DFT results

According to LDA on r2SCAN+rVV10 geometries, a free-standing (10-10) film of 6 cation layers cut from wurtzite (P63mc) ZnO (2×1 cell, bare, doped with 1 Be for Zn per 34 Å² cell, dopants in the outermost cation layer) (remark: not checked against measurements) has a solution energy (taking up wurtzite BeO and giving off wurtzite ZnO) of 0.322 eV per Be and a change in vacuum-level discontinuity on dopant incorporation (surface near the dopants minus remote surface) of -0.10 eV.